Calculated properties

bare monoclinic ZrO2(-111), surface Zr atom (bonded to 6 O, and to F of the adsorbate; 0.8 Å below the adsorbate-free surface's top heavy atom; one of 2 alike) beside reacted CF2 (split into CF (on O and Zr) and F (on Zr)), coverage 0.75 per nm²
functional: r2SCAN+rVV10
remark: other products may be lower
shortest Zr–O bond: 2.00 Å
distance from Zr to its farthest bonded O neighbor: 2.23 Å
substrate–adsorbate bond distance d(Zr–F): 2.72 Å